| Crystal | Space group | Case | Functional | Result |
|---|---|---|---|---|
| SrPbTeO6 | P312, #149 | lattice fixed to that of SrSnTeO6 | PBE0 | computed smallest direct gap 4.688 eV |
| Rb2SnH5F | I4mm, #107 | - | hybrid DFT (HSE06) | computed smallest direct gap 3.203 eV; VRH shear modulus G 6.32 GPa; isotropic Young's modulus in the Voigt–Reuss–Hill (VRH) scheme 16.47 GPa; elastic tensor component C11 24.53 GPa; elastic tensor component C12 10.63 GPa; elastic tensor component C13 8.99 GPa |
| La2Rh3Al | R-3m, #166 | - | MACE-MPA-0 (machine-learned potential) | wavenumber of the lowest-lying optical phonon at the Brillouin zone centre (negative if imaginary) 71.15 cm⁻¹ |
| Ge2Se5 | C2/m, #12 | - | DFT (r2SCAN) | me* 0.18 m_0 |